According to r2SCAN+U, FeVO4 in I4/mmm has a net moment of 0.00 μB/atom. According to r2SCAN+U+rVV10, Mn3PdO8 in R-3m (remark: the magnetic order is undecided) has a net moment of 0.75 μB/atom. At the DFT (r2SCAN) level, BaSrSnO4 in I4mm shows a net moment of 0.00 μB/atom. At the r2SCAN+rVV10 level, AgBiSn2Se4 in C2/m shows a net moment of 0.00 μB/atom. At the DFT (r2SCAN) level, Cs2PbTa2O7 in Fmm2 shows a net moment of 0.00 μB/atom. At the DFT (r2SCAN) level, K7Ni2O8 in P1 (remark: the magnetic order is undecided) shows a net moment of 0.00 μB/atom. At the DFT (PBE) level, Ti4AuZn3 in Im-3m shows a net moment of 0.00 μB/atom. According to DFT (r2SCAN), Cu2MoO4 in I41/amd has a net moment of 0.00 μB/atom. At the DFT (r2SCAN) level, CeIrBe in C2/m shows a net moment of 0.00 μB/atom. At the DFT (r2SCAN) level, Al(HF2)F2 in R3 shows a net moment of 0.00 μB/atom. According to DFT (r2SCAN), OsP4 in C2/c has a net moment of 0.00 μB/atom. At the DFT (r2SCAN) level, TlAuTe2 in P2/m shows a net moment of 0.00 μB/atom.